vdW-DF2 predicts that MgAg8Sn2 (C2/m) has a calculated electronic band gap of 0.00 eV.